DFT results

UAuCu4 [F-43m], uniaxial [001] strain of +1.6% by DFT-LDA (remark: not the ground state) → density of states within about 0.2 eV of the Fermi energy 2.009 states/eV per atom, spin polarization around the Fermi energy 84.22 %, maximum local spin moment 1.274 Bohr magnetons
Ni3Fe [P6_3/mmc] by DFT (PBEsol) → Poisson's ratio (Voigt–Reuss–Hill average) 0.308, aggregate compressional wave velocity VP 6.283 km s⁻¹, transverse wave speed cT in a polycrystalline solid 3.308 km s⁻¹, θD from the mean sound velocity 501.4 K [expt.: Ni3Fe (phase not stated): Debye temperature 400 K (calorimetric, approximate value, specific heat)]
Sr2SBr2 [R-3m] by rev-vdW-DF2 → formation energy from the elements -2.35 eV per atom
In2BiSe [R-3m], fixed In2BiTe cell by DFT (PBEsol) → B0 35 GPa
Co3Ni [P63/mmc], at 8 GPa by MS0 → density of states within about 0.2 eV of the Fermi energy 0.497 states/eV per atom, spin polarization around the Fermi energy -42.44 %, maximum local spin moment 1.804 Bohr magnetons
Ba2In2O5 [Ima2], +2% [010] uniaxial strain, lateral dimensions fixed by r2SCAN meta-GGA → mean nearest-neighbour distance 2.232 Å, d_min(Ba–first shell) 2.663 Å, longest Ba–X distance (X = first-shell neighbor) 2.894 Å
Pb2AlNbO6 [Fm-3m], fixed Ba2AlNbO6 cell by vdW-DF2 (remark: doubtful) → electron effective mass m* 0.71 m_0
C8H8N2O2 [C2/c], at 1.5 GPa by HSE06+D3(BJ) → lowest zone-center optical phonon frequency (negative if imaginary) 76.60 1/cm